Computed values

Crystal  Space group  Functional  Surface formation energy [J m-2]
(013) As1 Cd1 Ge1 P1 Sn1 surface  P1, triclinic  r²SCAN  0.69